{"formula": "bare W(110) surface", "case": "reaction AlMe3 → C3H8Al* + H* (by C-H scission; AlMe3 = trimethylaluminium) at a full inhibitor layer of butanethiol (bound by BuSH → C4H9S* + ½ H2; 6.1 per nm²), less one molecule per cell,, in-plane cell area 1.48 nm²", "xc": "rev-vdW-DF2//r²SCAN+rVV10", "remark": "not checked against measurements; other bonds change too; the inhibitors move aside, over an unknown barrier; the reference layer relaxed to a lower form", "reaction energy (from the separated reactants to the adsorbed products) [eV]": -1.21}
{"formula": "Si(100)-(2×1), with one H on each dimer atom, carrying the product of Mo(PhEt)2 → Mo(PhEt)* + PhEt (with further changes of bonds)", "case": "reaction MoH2(PhEt)* + H2 → MoH2(H2)* + PhEt, in-plane cell area 1.18 nm²", "xc": "optB88-vdW//r²SCAN+rVV10", "remark": "not checked against measurements; a structure isn't fully relaxed; the precursor's own reaction is doubtful", "reaction energy (from the separated reactants to the separated products) [eV]": 2.85}
{"formula": "amorphous HfO2 with 6.7 OH per nm²", "case": "reaction O-[C3H9Si]* + InMe3 → O-InMe2* + [C3H9Si]Me (InMe3 = trimethylindium) at a full inhibitor layer of (dimethylamino)trimethylsilane (bound by SiMe3(NMe2) + H* → SiC3H9* + C2H7N; 2.5 per nm²), 1.19 nm² cell", "xc": "rev-vdW-DF2//r²SCAN+rVV10", "remark": "not checked against measurements; one patch of a glass that a learned potential made", "reaction energy (from the separated reactants to the adsorbed products) [eV]": -0.85, "reaction energy (from the separated reactants to the separated products) [eV]": -0.36}
{"formula": "bare Cu(111)", "case": "tricarbonyl(trimethylenemethane)ruthenium adsorbed on a full inhibitor layer of p-toluidine (bound by toluidine → C7H8N* + ½ H2; 4.0 per nm²), less one molecule per cell,, 1.48 nm² cell", "xc": "transition-state theory on optB88-vdW//r²SCAN+rVV10", "remark": "not checked against measurements; with estimated vibrations", "Arrhenius activation energy of molecular desorption (250 °C) [eV]": 0.68, "log10 of the rate constant of molecular desorption in s⁻¹ (150 °C)": 9.5, "log10 of the rate constant of molecular desorption in s⁻¹ (250 °C)": 11.1, "log10 of the rate constant of molecular desorption in s⁻¹ (350 °C)": 12.1}
{"formula": "clean TiN (100) facet", "case": "reaction [C6H6N]* + ZnEt2 → Et* + [C6H6N]ZnEt (ZnEt2 = diethylzinc) at a full inhibitor layer of aniline (bound by aniline → C6H6N* + ½ H2; 4.5 per nm²), in-plane cell area 1.78 nm²", "xc": "optB88-vdW//r²SCAN+rVV10", "remark": "not checked against measurements", "reaction energy (from the separated reactants to the adsorbed products) [eV]": 1.64, "reaction energy (from the separated reactants to the separated products) [eV]": 1.90}
{"formula": "bare Ru(0001) surface", "case": "HfCl4 adsorbed on a full inhibitor layer of (dimethylamino)dimethyl(octyl)silane (bound by SiMe2(nOct)(NMe2) → SiC12H28N* + ½ H2; 1.9 per nm²), less one molecule per cell,, 1.57 nm² surface unit cell, gas-phase pressure of 10 Pa", "xc": "transition-state theory on optB88-vdW//r²SCAN+rVV10", "remark": "not checked against measurements; it binds more strongly between the inhibitors; the reference layer relaxed to a lower form; with estimated vibrations", "log10 of the equilibrium fractional coverage by the intact molecule, ignoring reactions (250 °C)": -7.6}
{"formula": "α-cristobalite SiO2(101) surface with 4.9 NH2 groups per nm²", "case": "reaction Mo(CO)6 → MoC6O6(NH2)* (in which the surface's Si-N bond parts, with what it took from the surface in brackets), 1.63 nm² surface unit cell, gas-phase pressure of 10 Pa", "xc": "transition-state theory on rev-vdW-DF2//r²SCAN+rVV10", "remark": "this method missed its lab check on sticking probabilities; the product can fall back, so it assumes a further step that takes 1 s; the slab has a lower form; the surface is metastable, as it has a lower form; with estimated vibrations", "log10 of the net rate per site in s⁻¹, ignoring competing reactions (150 °C)": -13.0, "log10 of the net rate per site in s⁻¹, ignoring competing reactions (250 °C)": -10.8, "log10 of the net rate per site in s⁻¹, ignoring competing reactions (350 °C)": -10.8, "log10 of the net rate per site in s⁻¹, ignoring competing reactions (450 °C)": -11.1}
{"formula": "bare amorphous Al2O3", "case": "reaction [C6H6N]* + HfCl4 → Cl* + [C6H6N]HfCl3 at a full inhibitor layer of aniline (bound by aniline → C6H6N* + H*; 2.7 per nm²), less one molecule per cell,, 1.11 nm² cell, gas at 10 Pa", "xc": "transition-state theory on optB88-vdW//r²SCAN+rVV10", "remark": "not checked against measurements; from a constrained structure, not a true saddle; one patch of a glass that a learned potential made; the products lie above the transition state; with estimated vibrations", "log10 of the rate constant of the reaction from the adsorbed state in s⁻¹ (250 °C)": -3.2}
{"formula": "hydroxylated rutile SnO2(110), with 4.7 terminal OH and 4.7 bridging OH per nm²", "case": "reaction O-H* + Ru(dmbd)(CO)3 → O-Ru(CO)3(dmbd·H)* (Ru(dmbd)(CO)3 = tricarbonyl(2,3-dimethylbutadiene)ruthenium), 1.29 nm² cell, gas at 10 Pa", "xc": "transition-state theory on optB88-vdW//r²SCAN+rVV10", "remark": "r2SCAN+rVV10 missed its lab check on sticking probabilities; other bonds change too; sensitive to the slab's thickness; the saddle may be that of another motion; with estimated vibrations", "Arrhenius activation energy of the reaction from the adsorbed state (250 °C) [eV]": 1.12, "log10 of the rate constant of the reaction from the adsorbed state in s⁻¹ (250 °C)": 1.1, "log10 of the reverse rate constant in s⁻¹ (250 °C)": 4.3, "log10 of the forward rate per site in s⁻¹, ignoring the reverse reaction (250 °C)": -5.9}
{"formula": "wurtzite-phase ZnO(0001) hydroxylated to a coverage of 5.6 bridge-bonded OH per nm²", "case": "reaction O-[C3H9Si]* + HfCl4 → O-HfCl3* + [C3H9Si]Cl at a full inhibitor layer of (dimethylamino)trimethylsilane (bound by SiMe3(NMe2) + H* → SiC3H9* + C2H7N; 2.8 per nm²), less one molecule per cell,, in-plane cell area 1.44 nm²", "xc": "r²SCAN+rVV10", "remark": "an unconfirmed saddle; the polar slab has an unscreened field", "Bader charge of the reacting O atom at the transition state [e]": -1.31, "Bader charge of the reacting Si atom at the transition state [e]": 2.95, "Bader charge of the reacting Hf atom at the transition state [e]": 2.55, "Bader charge of the reacting Cl atom at the transition state [e]": -0.74}
{"formula": "bare Mo(110)", "case": "reaction [C4H9S]* + MoCp2H2 → H* + [C4H9S]MoH(C5H5)2 (MoCp2H2 = bis(cyclopentadienyl)dihydridomolybdenum) at a full inhibitor layer of butanethiol (bound by BuSH → C4H9S* + ½ H2; 5.9 per nm²), 1.54 nm² cell, gas at 10 Pa", "xc": "transition-state theory on rev-vdW-DF2//r²SCAN+rVV10", "remark": "not checked against measurements; a higher saddle may lie on the way; from a constrained structure, not a true saddle; the top may be a constrained point on the way into the layer; with estimated vibrations", "log10 of the rate constant of the reaction from the adsorbed state in s⁻¹ (250 °C)": -35.6}
{"formula": "clean TiC (100) facet", "case": "tricarbonyl(2,3-dimethylbutadiene)ruthenium adsorbed, in-plane cell area 1.21 nm²", "xc": "transition-state theory on rev-vdW-DF2//r²SCAN+rVV10", "remark": "not checked against measurements", "Arrhenius activation energy of molecular desorption (250 °C) [eV]": 1.70, "log10 of the rate constant of molecular desorption in s⁻¹ (150 °C)": 1.1, "log10 of the rate constant of molecular desorption in s⁻¹ (250 °C)": 5.0, "log10 of the rate constant of molecular desorption in s⁻¹ (350 °C)": 7.6, "log10 of the rate constant of molecular desorption in s⁻¹ (450 °C)": 9.5}
{"formula": "bare Co(0001) surface", "case": "reaction RuCp2 → C10H9Ru* + H* (by C-H scission; RuCp2 = bis(cyclopentadienyl)ruthenium), in-plane cell area 0.84 nm²", "xc": "r²SCAN+rVV10", "remark": "this method missed its lab check on barriers; a higher saddle may lie on the way; crowded by its periodic images; the adsorbed molecule has a nearly broken bond", "activation barrier (from the adsorbed state) [eV]": 0.95}
{"formula": "bare Mo(110) versus α-cristobalite SiO2(101) with 4.9 single silanols per nm²", "case": "initial uptake of bis(ethylbenzene)molybdenum with no inhibitor, precursor pressure at the surface 10 Pa", "xc": "transition-state theory on rev-vdW-DF2//r²SCAN+rVV10 (no better than guessing on published processes)", "remark": "this method missed its lab check on sticking probabilities; first steps on ideal surfaces, not a film's selectivity; the limits are for a further step that takes 1 s or no time; this approach missed its lab check on selectivity; uptake on Mo(110) may be too high; uptake on hydroxylated cristobalite may be too low", "lower limit of log10 of the uptake rate on Mo(110) over that on hydroxylated cristobalite (150 °C)": 12.7, "lower limit of log10 of the uptake rate on Mo(110) over that on hydroxylated cristobalite (250 °C)": 11.4, "lower limit of log10 of the uptake rate on Mo(110) over that on hydroxylated cristobalite (350 °C)": 10.6, "upper limit of log10 of the uptake rate on Mo(110) over that on hydroxylated cristobalite (150 °C)": 15.1, "upper limit of log10 of the uptake rate on Mo(110) over that on hydroxylated cristobalite (250 °C)": 15.9, "upper limit of log10 of the uptake rate on Mo(110) over that on hydroxylated cristobalite (350 °C)": 16.5}
{"formula": "amorphous MoO3 with an OH density of 4.1 nm⁻², as a model of native Mo oxide", "case": "reaction O-H* + Ru(tmm)(CO)3 → O-Ru(CO)3(tmm·H)* (Ru(tmm)(CO)3 = tricarbonyl(trimethylenemethane)ruthenium) at a full inhibitor layer of ethanol (bound by EtOH + OH* → C2H5O* + H2O; 3.4 per nm²), 1.46 nm² surface unit cell, gas-phase pressure of 10 Pa", "xc": "transition-state theory on optB88-vdW//r²SCAN+rVV10", "remark": "not checked against measurements; from a constrained structure, not a true saddle; one patch of a glass that a learned potential made; the product can fall back, so it assumes a further step that takes 1 s; with estimated vibrations", "log10 of the net rate per site in s⁻¹, ignoring competing reactions (150 °C)": 1.2, "log10 of the net rate per site in s⁻¹, ignoring competing reactions (250 °C)": -1.1, "log10 of the net rate per site in s⁻¹, ignoring competing reactions (350 °C)": -3.1}